monoclinic Ca2ThI6 (P2/m, No. 10); r2SCAN+rVV10; formation energy -1.54 eV/atom
LiAlSi2O6 (C222); r2SCAN+D4; formation energy -3.05 eV/atom; vs observed: LiAlSi2O6 (α spodumene, C2/c): formation enthalpy -730.1 kcal/mol (298 K)